Simulation summary

PBEsol ΔSCF on r2SCAN+rVV10 geometries predicts that an N atom (in C10H24MoN3; bonded to C and Mo; one of 2 alike) of the adsorbed product of the step Si-H* + Mo(NtBu)2(NMe2)2 → Si-Mo(NtBu)2(NMe2)* + HNMe2 on Si(100)-(2×1) with two H atoms per dimer, one at each end (at a coverage of 0.85/nm²) (remark: its lab check passed, but had no case like this; the product may have lower forms) has a N 1s core-electron binding energy (CEBE) from the adsorbate-free substrate's vacuum level on a scale anchored to one measured line of 402.04 eV.

rev-vdW-DF2 predicts that the surface reaction CH2CHC* + O* ⟶ CHCHC* + OH* on the Co(0001) slab (remark: this method missed its lab check) has an activation energy relative to the separately adsorbed reactants of 1.20 eV.

PBEsol gives ruthenium atoms randomly occupying aluminum lattice sites in ruthenium monoaluminide [Pm-3m] (24% of Al sites, equivalent to 11.8 per 100 total lattice sites) an rms displacement u_rms of atoms from their lattice sites of 0.11 angstrom and a largest principal strain against the perfect crystal at equal volume (in any cell, uncertain by up to 2 points) of 0.6 %.

LAK with a full core hole on r2SCAN geometries predicts that an O atom (neighbours Ga at 1.93 Å (which has 4 O), Ga at 2.00 Å (6 O), In at 2.23 Å (5 O), In at 2.55 Å (5 O); 2.48 Å from the defect) at an O vacancy (charge 0; the missing O was bonded to 1 In, 1 Ga and 2 Zn; nearest metals Zn at 1.8 Å, Ga at 1.9 Å, In at 2.0 Å, Zn at 2.5 Å and Zn at 3.7 Å) in a-InGaZnO4 obtained at a quenching rate of 270 K ps⁻¹ (smeared by 1 eV, energy axis anchored to the peak position measured for ZnO) (remark: such values missed their lab check; a learned potential made the glass) has an O K-edge absorption onset at a cross section of 0.25 Mb of 531.07 eV, a spectral centroid E_c of the oxygen K-edge absorption in the range 528 to 548 eV of 538.53 eV, an energy of the 1st of 3 peaks in the oxygen K-edge X-ray absorption spectrum of 533.7 eV, a photon energy of O K-edge absorption peak 2 of 3 of 537.5 eV and an E_peak (O K-edge absorption, peak 3 of 3) of 539.5 eV.

r2SCAN predicts that ZrB2 [P6/mmm] (AlB2-type structure, in shear on (0001) along [2-1-10], other stresses relaxed) (remark: past the first instability in r2SCAN) has an E_strain at shear strain γ = 24.5% of 405.6 meV/atom, an E_strain at shear strain γ = 28% of 500.6 meV/atom, an E_strain at shear strain γ = 31.5% of 594.9 meV/atom and an E_strain at shear strain γ = 35% of 686.1 meV/atom.

LDA predicts that MgO in the rock-salt structure ((111) epilayer with +2% biaxial strain, sp. gr. R-3m) (remark: not checked against measurements) has a ΔE_strain relative to the unstrained structure of 18.2 meV per formula unit and a mean in-plane stress (positive for tension) of 7.8 GPa.

r2SCAN on HSE06 geometries predicts that a vacancy on the P sublattice (V_P) in indium(III) phosphide (charge 0, spin 1/2, about D2d symmetry, nucleus: P with 4 In at 2.56 Å, 6.54 Å from the atom with the most spin, mean of 8 alike) (remark: this charge is never the stable one; a mean over unlike nuclei or directions; the isotropic part lacks core polarization) has a ³¹P isotropic hyperfine interaction a_iso of 19.2 MHz and an anisotropic part of the ³¹P hyperfine tensor, (A∥ − a_iso)/2 of 2.38 MHz.

PBE0-D3(BJ)/SMD//B3LYP-D4 with no outer waters gives the aqueous conversion of [Ru(C4H4O5)(H2O)4]⁺ (octahedral, doublet, ligand bound by 1 alcohol O and 1 carboxyl O, protonated at carboxyl O) to [Ru(C4H5O5)(OH)(H2O)4]⁺ (octahedral, doublet, ligand bound by 1 carboxyl O, protonated at alcohol O and carboxyl O) (balanced by liquid water; ligand, in any protonation state: L-malate) (remark: not checked against measurements) a standard Gibbs energy change at 25 °C of 26.6 kJ/mol.

r2SCAN on r2SCAN+rVV10 geometries gives a surface O atom (bonded to Si, and to Ru of the adsorbate; 0.5 Å below the adsorbate-free surface's top heavy atom) beside the adsorbed product of the step O-Ru(C5H5)(CO)2* + H2O → O-Ru(OH)(CO)2* + CpH (earlier: RuCpEt(CO)2 binds at O-H and loses Et as C2H6) on α-cristobalite SiO2(101) slab with single (Q3) silanols at a coverage of 4.9 nm⁻² (at a coverage of 0.61/nm²) (remark: the product may have lower forms) a Bader charge on O in the ground state of -1.41 e and a Bader charge on core-ionised O, counting the hole's positive charge of -0.83 e.

ωB97M-V//ωB97X-D3(BJ) gives the gas-phase dissociative electron attachment e⁻ + AsHMe2 → AsMe2 + H⁻ (remark: not checked against measurements) a minimum energy thermochemically required for the reaction at 0 K of 2.27 eV.

rev-vdW-DF2 gives Mo(CO)6* dissociation to Mo(CO)5* + CO* on CO-precovered Mo(110) (9.1 CO nm⁻²) (1.75 nm² cell) (remark: this method missed its lab check on clean surfaces' barriers) an activation energy (E_a) relative to the adsorbed reactant state of 0.70 eV, a TS energy vs. gas-phase reactant of -1.87 eV and a ΔE_a,app (covered − clean), with gas-phase reference states of 2.74 eV.

r2SCAN+rVV10 gives Cl/α-Al2O3(0001) (single adatom, clean surface) a nearest O neighbor distance in the transition-state geometry of the most favorable hop of 2.42 angstrom, a height above the topmost atom of the clean surface at the saddle point of the lowest-barrier hop of 2.11 angstrom, a Bader partial charge at the lowest-barrier hop's transition state of -0.31 e and an abs(μ_spin) on the adatom (Hirshfeld, easiest-hop saddle) of 0.62 μB.

rev-vdW-DF2 gives CH3OH* → CH2OH* + H* on the Al-terminated Al3Ta(110) surface a C-H bond length in the transition state (breaking bond) of 1.49 angstrom, a rigid-slab imaginary frequency at the first-order saddle point, given as a positive number of 1371 cm-1, a net Bader charge on the adsorbate in the activated complex of -0.80 e and a ZPE(TS) − ZPE(reactant state) of -0.17 eV.

HSE06 ΔSCF gives an O atom (bonded to 3 Al at 1.74 to 1.93 Å; 4.2 Å into the amorphous Al2O3 from the interface) in a stack of amorphous ZrO2 on amorphous Al2O3 (remark: atoms' shifts narrowly missed their lab check; one small model of the interface; includes this model's interface dipole) a core-level shift (CLS) of O 1s from its mean binding energy at interior sites of the amorphous ZrO2 of 0.97 eV.

r2SCAN ΔSCF gives O on C's site in C [Fd-3m] (charge +2, atom: O with 4 C at 1.67 Å, part of the defect) (remark: such values missed their lab check; less sure, as charge may have moved towards the hole) an O 1s BE shift referenced to the O_i defect with charge 0 of 4.40 eV and a final-state screening term in ΔE_B(O 1s) relative to O_i(q = 0) of -2.32 eV.

LDA predicts that wurtzite GaN doped with 20.8% Sc on the cation sites (no applied stress, one quasirandom Ga38Sc10N48 supercell, single-domain homogeneous reversal by way of the h-BN-type structure) (remark: not checked against measurements) has a polarisation switching barrier of 289.1 meV per formula unit and an energy difference between the reversed and initial states at fixed dopant positions of 0.7 meV per formula unit.

r2SCAN + SOC + Boltzmann transport with a constant mean free path predicts that CaMo6S8 [R-3] (DFT-r2SCAN optimised crystal structure) (remark: not checked against measurements) has a three-axis average of the transverse orbital MR at a field-mean free path product of 100 T nm of 1.3 %, a three-axis average of the transverse orbital MR at a field-mean free path product of 1000 T nm of 45 %, a longitudinal orbital MR ratio [ρ(B) − ρ(0)]/ρ(0) at Bℓ = 100 T nm, three-axis mean of 0.70 % and a longitudinal orbital MR ratio [ρ(B) − ρ(0)]/ρ(0) at Bℓ = 1000 T nm, three-axis mean of 23 %.

a collision-limit estimate on r2SCAN-D4//PBE0-D3(BJ) predicts that the gas-phase reaction BCl2(iPr-amd) → BCl2 + iPr-amd (iPr-amd: N,N'-diisopropylacetamidinato) (remark: not checked against measurements) has an upper-limit estimate of log10(k_∞ / s⁻¹) at T = 200 °C of -33.1, an upper-limit estimate of log10(k_∞ / s⁻¹) at T = 300 °C of -23.7 and an upper-limit estimate of log10(k_∞ / s⁻¹) at T = 400 °C of -17.1.

r2SCAN with semicore states predicts that a Zn atom (bonded to 4 O at 1.87 to 2.09 Å) in Ga-Zn-O in the amorphous phase (Ga:Zn at. ratio 1:2) (quenched structure 1, no defects) (remark: such values missed their lab check; a learned potential made the glass) has an electric quadrupole interaction constant C_Q(⁶⁷Zn) of -26.0 MHz.

r2SCAN-D4//ωB97X-D3(BJ) gives dissociative electron ionisation of an isolated HfBr2 molecule into HfBr⁺, atomic bromine and 2 outgoing electrons (remark: not checked against measurements) a minimum energy thermochemically required for the reaction at 0 K of 11.53 eV.

r2SCAN gives Zn replacing Si (Zn_Si) in beta-trisilicon tetranitride [P63/m] (spin state with total moment 1 μB for defect charge +1 and 2 μB for defect charge 0) (remark: the spin is unsure; one charge would lose its carrier to a band) a ΔQ (+1/0) of 3.85 amu^½ Å and a maximum atomic displacement between charge states +1 and 0 of 0.70 angstrom.

HSE06 gives a P self-interstitial (P_i) in gallium(III) phosphide (global-minimum configuration found for each charge state) (remark: not checked against measurements) a transition level ε(0/-) measured from the VBM of 1.23 eV, a pressure coefficient of the (0/-1) transition level relative to the valence band maximum of 1 meV/GPa and a pressure coefficient of the energy separation from the (0/-1) level up to the CBM of -21 meV/GPa.

ωB97M-V/SMD//B3LYP-D4 gives the aqueous oxidation of the Si-Si bond of SiH(OSiH3)(SiH3)-SiH3 (a cluster model of silicon's native oxide) by peracetic acid (multistep oxidation in 1 M etchant with 3 extra explicit solvent waters) (remark: this method missed its lab check) a ΔE_el(separated reactants → reactant complex) of -36.5 kJ/mol, an electronic energy change from the isolated reactants to the first TS (silicon–oxygen bond formation and 2 hydrogen transfers) of 7.9 kJ/mol, an electronic energy change on forming the intermediate adduct from the isolated reactants of 3.5 kJ/mol, an electronic energy of the second transition state relative to the separated reactants (Si-O forms, Si-Si breaks and O-O breaks) of 28.2 kJ/mol and an electronic energy change from the isolated reactants to the product complex of -573.7 kJ/mol.

ωB97M(2)//PBE0-D3(BJ) predicts that the gas-phase reaction GeH3(OtBu) → GeH2 + tBuOH (remark: not checked against measurements) has a single-step barrier height in enthalpy at 298 K of 234.8 kJ/mol.